[r²SCAN ΔSCF on r²SCAN+rVV10 geometries] fluorinated α-Al2O3(1-102), F(terminal) 8.2 nm⁻² and F(bridging) 8.2 nm⁻², Hf atom (in Cl3Hf; bonded to 3 Cl, and to 2 F of the surface) of reacted HfCl4 (split into Cl3Hf (on F) and Cl (on Al)), adsorbed at a surface density of 0.82 × 10¹⁴ per cm² (remark: not checked against measurements; the surface is metastable, as it has a lower form; other products may be lower; less sure for a transition metal in a compound): core-level Hf 4f7/2 binding-energy shift (relative to Hf bonded to 4 Cl in gaseous HfCl4) = 2.02 eV, initial-state part of the Hf 4f7/2 shift (relative to Hf bonded to 4 Cl in gaseous HfCl4) = 2.56 eV, final-state (screening) part of the Hf 4f7/2 shift (relative to Hf bonded to 4 Cl in gaseous HfCl4) = -0.54 eV
[HISS] near-interfacial As vacancy in the Al2O3/InAs(001) heterostructure (In-terminated substrate), InAs side, 2.0 Å from interface 1, i.e. the upper (001) face of InAs with cation termination meeting Al2O3 (remark: one site in one model; a metastable level in HSE06; a nearby site is lower; a lower state of another sort isn't counted; includes a wider rearrangement of the stack; the defect moves or rebonds away from this site; the same calculation in HSE06 missed its lab check): transition level above valence band of InAs (+2/+1) = 0.12 eV
[LAK on r²SCAN geometries] amorphous ternary oxide containing indium and gallium in a mole ratio of 2 to 1, H atom (of a hydroxyl; nearest O at 0.994 and 1.70 Å; its O has In at 2.24 Å (which has 3 O), In at 2.29 Å (5 O), In at 2.33 Å (7 O)) at interstitial H (charge -1; as a hydroxyl; nearest metals In at 2.6 Å, In at 2.6 Å, In at 2.6 Å, Ga at 2.8 Å and In at 2.9 Å) (remark: such values missed their lab check, which had only other elements; a learned potential made the glass; it may ionize in a larger cell; metals trap two of the electrons, and in HSE06 such forms are almost never as stable as charge +1): quadrupole coupling C_Q of ²H = 0.206 MHz, field-gradient asymmetry η = 0.05
[HISS] cubic Y2O3 (Ia-3), vacancy of Y, on the Y site with 6 O neighbours at a mean 2.28 Å, net spin 1 μB at charge -2 and 0 μB at charge -3 (remark: one charge is never the lowest (negative U)): mass-weighted displacement ΔQ between the charge states (-2/-3) = 2.77 amu^½ Å, largest displacement of an atom between the charge states (-2/-3) = 0.17 Å
[binary-encounter-Bethe (BEB) theory on G0W0 levels//ωB97X-D3(BJ)] gaseous ZnCl2(thf), name: dichloro(tetrahydrofuran)zinc (remark: not checked against measurements): total electron-impact ionization cross section at 100 eV = 20.9 Å², total electron-impact ionization cross section at 200 eV = 17.2 Å², total electron-impact ionization cross section at 500 eV = 10.5 Å², total electron-impact ionization cross section at 1000 eV = 6.55 Å²
[PBEsol on HSE06 geometries] 2H-AlN, palladium on the aluminum site, charge 0, spin 3/2, about C3v symmetry, nucleus: N with 4 Al at 1.89 to 1.91 Å, 3.07 Å from the atom with the most spin: isotropic ¹⁴N hyperfine coupling a = 1.56 MHz, axial ¹⁴N hyperfine coupling b (A∥ = a + 2b) = 0.43 MHz, quadrupole coupling eQVzz/h of ¹⁴N = 0.08 MHz, net spin on the atom (in its Voronoi cell) = 0.030 electrons
[rev-vdW-DF2] SiH3N(CH3)2* → SiH2N(CH3)2* + H* on Si-terminated C54-TiSi2(111) (8.8 preadsorbed Si/nm²), cell cross-section 1.36 nm^2: Si-H distance in the transition state (breaking bond) = 1.77 Å, magnitude of the transition state's imaginary frequency (rigid slab) = 138 cm-1, net Bader charge on the adsorbate in the transition state = -0.53 e, zero-point correction to the forward barrier = -0.08 eV
[r²SCAN+rVV10 on rescaled rev-vdW-DF2 geometries] interstitial H in the subsurface of Al-terminated Al3Ti(110), 1.4 × 10¹⁴ H atoms/cm², most stable position in the 2.15–5 Å depth range (remark: the same calculation in rev-vdW-DF2 missed its lab check on pure metals): absorption energy (H taken from gaseous ½ H2, negative if exothermic) = 0.08 eV, energy relative to H on the surface = 0.25 eV
[ωB97M(2) with measured sublimation enthalpies] reaction IrCp(CO)2(g) + 29/2 O3(g) → Ir(s) + 7 CO2(g) + 29/2 O2(g) + 5/2 H2O(g) (remark: the same calculation in ωB97M-V missed its lab check): reaction enthalpy at 298 K = -58.71 eV
[r²SCAN on HSE06 geometries] monoclinic HfO2 (P21/c), C on O's site next to Ta on Hf's site, charge 0, spin 1/2, on the O site with 4 Hf at a mean 2.20 Å, about C1 symmetry, nucleus: Hf with 6 O at 2.03 to 2.25 Å and 1 C at 2.34 Å, 2.34 Å from the atom with the most spin (remark: hardly checked against measurements for such a metal; this charge is never the stable one; the isotropic part lacks core polarization): isotropic ¹⁷⁷Hf hyperfine coupling a = 82.4 MHz, axial ¹⁷⁷Hf hyperfine coupling b (A∥ = a + 2b) = 13.0 MHz
[r2SCAN] monoclinic ZrO2 (P21/c), Ga on Zr's site next to Ge on Zr's site, in its lowest form at each charge (remark: its two charges lie on unlike sites or axes; not checked against measurements): transition level above valence band (-1/-3) = 3.19 eV, pressure coefficient of the transition level's height above the valence band (-1/-3) = 42 meV/GPa, pressure coefficient of the transition level's depth below the conduction band (-1/-3) = -41 meV/GPa
[r2SCAN] amorphous mixed oxide of indium, gallium and zinc in the atomic proportions 3:1:1, O atom (bonded to 3 In; 2.27 Å from the defect) at an O vacancy (charge +2; the missing O was bonded to 3 In and 1 Zn; nearest metals Zn at 2.1 Å, In at 2.3 Å, In at 2.4 Å, In at 2.6 Å and Ga at 3.8 Å) (remark: such values missed their lab check; a learned potential made the glass): quadrupole coupling C_Q of ¹⁷O = 5.73 MHz, field-gradient asymmetry η = 0.84
[r2SCAN] interfacial Mo at coincident Ru(0001)/w-AlN(000-1) (N-terminated), solute at the most open of the Ru sites, 0.76 nm² of interface per solute, matching 4:3 surface unit cells, rotated 30°, AlN at 0.5% and 0.5% strain (remark: not checked against measurements; an idealized interface, with no sites tried inside the AlN): segregation energy from a substitutional site in bulk Ru (negative if bound) = -0.68 eV
[HSE06] missing O atom near the interface of amorphous La2O3 with amorphous SiO2, interface 2, depth 2.2 Å into a-La2O3, 4 lanthanum neighbors (remark: one site in one model): net spin moment (charge state +2) = 0.00 μB, shortest distance across the vacancy, La-La (charge state +2) = 4.02 Å
[DD-PBE0] hydrogen interstitial (H_i) in amorphous In-Mg oxide with In:Mg = 5:1, 145-atom model no. 2 (remark: a learned potential made the glass; not checked against measurements): transition level below conduction band (+1/-1, between each charge's most stable site, counting only the hydride at -1) = -0.92 eV, transition level below conduction band (+1/-1, between each charge's most stable site) = -0.49 eV
[LC-ωPBE-D3(BJ)/SMD//B3LYP-D4 with no outer waters and a literature proton hydration energy] formation of neutral [Ce(C2O4)(OH)(H2O)4] from [Ce(C2O4)(H2O)7]⁺ in aqueous solution with release of H⁺ and 2 H2O, ligand, in any protonation state: oxalate (remark: the same calculation in ωB97M-V/SMD missed its lab check; the method's mean absolute error on like measurements is 4.1 log units; a structure keeps a stray imaginary mode): pKa at 25 °C = 9.1
[RPBE on r²SCAN geometries] clean Al(110) surface after addition of 2.2 Br/nm², recoil ejection of AlBr from the surface, center-of-mass impulse on AlBr along the outward normal, with its Al atom 2.31 Å below the highest atom and 7 Al-Al bonds to the substrate, cell area 0.90 nm², T = 0 K (remark: the same calculation in r2SCAN missed its lab check on differences between elements' cohesive energies): frozen-atom removal energy (to take neutral AlBr far away with every atom frozen) = 1.80 eV
[RPBE on rescaled r²SCAN geometries] Ta2N (P-3m1), free-standing 1.02 nm diameter [0001] nanowire, 30 atoms per repeat, as Ta20N10, in a competing spin state with moments of up to 0.22 μB that sum to 1.47 μB (remark: functionals differ widely on its moments): relative energy per 30-atom cell (above its spin state with moments of up to 0.14 μB that sum to 0.69 μB) = 0.007 eV
[r²SCAN+rVV10//rev-vdW-DF2] RuCl2(CO)3 on CO-precovered Ru(0001) (7.9 CO/nm²), cell cross-section 1.02 nm^2 (remark: the same calculation in rev-vdW-DF2 missed its lab check on clean surfaces; an adsorbed state may be short-lived; it may split as it lands): change in adsorption energy from the clean surface (positive if weaker) = 2.17 eV
[rev-vdW-DF2//r²SCAN+rVV10] MgCl2(10-14) facet, ligand transfer Cl* + Htfac → tfac* + HCl (tfac = trifluoroacetylacetonate), which hands tfac to a top Mg atom (originally bonded to 5 Cl), 1.56 nm^2 surface supercell (remark: r2SCAN+rVV10 missed its lab check on barriers; a higher saddle may lie on the way; a lower path may exist; the saddle may be that of another motion): activation barrier (from the adsorbed state) = 1.18 eV, transition-state energy (relative to the separated reactants) = 0.28 eV, reverse barrier (from the adsorbed products) = 0.11 eV
[rev-vdW-DF2 + harmonic transition-state theory] P in-diffusion at Al-terminated RuAl(100), 1.4 P atoms/nm², from the most stable surface site to the most stable site 2.15–4.3 Å below the surface (remark: not checked against measurements; the saddle leads to a state with a displaced host atom): log10 of the rate constant in s⁻¹ (200 °C) = -31.8, log10 of the rate constant in s⁻¹ (300 °C) = -24.1, log10 of the rate constant in s⁻¹ (400 °C) = -18.7
[LC-ωPBE-D3(BJ)/SMD//B3LYP-D4] the aqueous oxidation of the Ge-Si bond of GeH3-SiH3 (a cluster model of SiGe) by ClO⁻, 3 further explicit waters, etchant at 1 mol/L, one-step oxidation (remark: this method missed its lab check; the change with temperature is unreliable; only the oxidant's O transfer was searched, and its Cl transfer may be much faster; ωB97M-V's barriers for Ge and SiGe are far above those from measured etch rates): log10 of the Eyring rate per bond in s⁻¹ (80 °C, 1 mol/L of etchant) = -1.1
[transition-state theory on HSE06-D3(BJ)//r²SCAN+rVV10 with a ωB97M-V cluster correction] amorphous SiO2 with a surface OH density of 4.1 nm⁻², reaction O-H* + O-B(OEt)2* → (O)2B(OEt)* + EtOH (later ligand exchange; following O-H* + B(OEt)3 → O-B(OEt)2* + EtOH; the grafted B is bonded to one O of the surface), slab area 1.45 nm² per cell (remark: r2SCAN+rVV10 missed its lab check on barriers; one patch of a glass that a learned potential made): log10 of the rate constant of crossing the barrier in s⁻¹ (100 °C) = -1.4, log10 of the rate constant of crossing the barrier in s⁻¹ (200 °C) = 1.2, log10 of the rate constant of crossing the barrier in s⁻¹ (300 °C) = 2.9, log10 of the rate constant of crossing the barrier in s⁻¹ (400 °C) = 4.2
[PBEsol] Al-substituting Zn at the [001] symmetric tilt Σ5 (310) grain boundary in CsCl-type RhAl, one solute per 0.84 nm² of boundary area (remark: not checked against measurements): segregation energy from a substitutional site in bulk RhAl (negative if bound) (most stable site) = -0.13 eV
[r2SCAN] polar orthorhombic Hf0.5Zr0.5O2 (space group Pca2_1) with 6.25% of the cations replaced by Sr and 12.5% by Ta, zero stress, one Hf13Zr13Ta4Sr2O64 special quasirandom structure (SQS): mean static permittivity (at fixed strain) = 27.5, static permittivity along the long axis a (at fixed strain) = 21.8, static permittivity along b (at fixed strain) = 31.5, static permittivity along the polar axis c (at fixed strain) = 29.2
[binary-encounter-Bethe (BEB) theory on G0W0 levels//ωB97X-D3(BJ)] gaseous SbH2(NMe2), name: (dimethylamido)dihydridoantimony (remark: not checked against measurements): electron-impact ionization rate coefficient (Maxwellian electrons, kT = 2 eV) = 5.8e-16 m³/s, electron-impact ionization rate coefficient (Maxwellian electrons, kT = 3 eV) = 4e-15 m³/s, electron-impact ionization rate coefficient (Maxwellian electrons, kT = 5 eV) = 2.3e-14 m³/s, electron-impact ionization rate coefficient (Maxwellian electrons, kT = 10 eV) = 1.1e-13 m³/s
[PW6B95-D3(BJ)//ωB97X-D3(BJ)] the gas-phase oxidative addition CuI + CH3CH2I → Cu(C2H5)I2 (remark: the same calculation in ωB97M-V missed its lab check on activation energies; backside and radical paths weren't searched): activation enthalpy at 298 K (from separated reactants, triplet path) = 169.7 kJ/mol
[r2SCAN] amorphous mixed oxide of indium, gallium and zinc in the atomic proportions 2:1:2, O atom (bonded to 2 In and 2 Zn; 3.66 Å from the defect) at interstitial H (charge -1; as a hydroxyl; nearest metals Zn at 2.4 Å, Zn at 2.5 Å, In at 2.7 Å, In at 2.9 Å and In at 3.0 Å) (remark: such values missed their lab check; a learned potential made the glass; it may ionize in a larger cell; metals trap two of the electrons, and in HSE06 such forms are almost never as stable as charge +1; includes a lasting rearrangement of the glass): quadrupole coupling C_Q of ¹⁷O = 2.61 MHz, field-gradient asymmetry η = 0.83
[RPBE//rev-vdW-DF2] reaction Al(CH3CH(CH2)CH3)(iPr-amd)* → Al(CH3CH(CH2)CH3)* + iPr-amd* on Al-terminated Ni2Al3(10-11), iPr-amd: N,N'-diisopropylacetamidinate (remark: this method puts whole depositions too far uphill): reaction energy (each species adsorbed separately) = -0.84 eV
[r2SCAN] amorphous ternary oxide containing indium and gallium in a mole ratio of 1 to 5, Ga atom (bonded to 4 O; 3.16 Å from the defect) at an O vacancy holding two H (charge +2; as one H on metal and a hydroxyl; the missing O was bonded to 1 In and 2 Ga; nearest metals Ga at 1.8 Å, Ga at 1.9 Å, In at 2.5 Å, Ga at 3.2 Å and Ga at 3.6 Å) (remark: not checked against measurements; a learned potential made the glass; without the cell's charged background, about 0.2 eV higher per unit of positive charge; with the core hole its sign may differ): initial-state Ga 1s binding-energy shift (relative to its element's mean in the defect-free film) = -0.26 eV, initial-state Ga 1s binding-energy shift (relative to the same atom without the defect) = 0.47 eV
[ωB97M-V/SMD//B3LYP-D4 with no outer waters] aqueous conversion of [WOCl(OH)3(H2O)]⁻ (distorted octahedral, doublet) to [WOCl(OH)3]⁻ (trigonal bipyramidal, doublet), any H2O consumed or released counted as liquid water (remark: not checked against measurements): standard Gibbs energy change at 25 °C = -8.2 kJ/mol
[r²SCAN on HSE06 geometries] cubic diamond (C), substitutional gallium impurity, charge 0, spin 1/2, about C3v symmetry, nucleus: Ga with 4 C at 1.78 to 1.86 Å, part of the defect, 1.86 Å from the atom with the most spin: quadrupole coupling eQVzz/h of ⁶⁹Ga = 76.5 MHz, net spin on the atom (in its Voronoi cell) = 0.066 electrons